Calculated properties

interstitial O<sub>2</sub> in a-InGaZnO with In:Ga:Zn = 1:2:1 (at a site beside a void where it rests at charge 0 as a triplet O2 molecule, with O bonded to In at 2.59 Å, and O bonded to In at 2.45 Å) was studied in HSE06 (relaxed in HSE06) (remark: a learned potential made the glass; not checked against measurements, and a related check on crystals missed; one site in one model; includes a lasting rearrangement of the glass), where its U_eff equals 0.90 eV.
acetic acid adsorbed on bare β-Mo2N(001) (molecular adsorption, coverage 0.69 nm⁻²) was studied in vdW-DF2 (remark: the same calculation in r2SCAN+rVV10 missed its lab check; the surface is metastable, as it has a lower form), where its electronic adsorption energy ΔE<sub>ads</sub>, exothermic negative equals -1.25 eV.